CsScSe$_2$ (R3m, rhombohedral) was studied in HSE06, where its a equals 4.038 Å, its cell parameter along the c axis equals 24.90 Å, its ρ equals 4.757 g/cm3 and its mean distance to the closest neighbouring atom equals 2.946 Å.